formula; case; method; remark; initial-state contribution to the Ga 1s binding energy shift from the average over Ga atoms in the defect-free film [eV]; initial-state Ga 1s core-level binding energy shift relative to the same atom in the defect-free structure [eV]
amorphous InGaZnO4; "Ga atom (bonded to 4 O; 2.27 Å from the defect) at interstitial H (charge -1; as a hydroxyl; nearest metals Ga at 2.3 Å, Ga at 2.4 Å, Ga at 2.7 Å, Zn at 2.7 Å and Zn at 2.7 Å)"; r²SCAN; "not checked against measurements; a learned potential made the glass; the structure isn't a minimum in HSE06; it may ionize in a larger cell; metals trap two of the electrons, and in HSE06 such forms are almost never as stable as charge +1; includes a lasting rearrangement of the glass; without the cell's charged background, about 0.2 eV higher per unit of positive charge; with the core hole its sign may differ"; 0.29; 0.12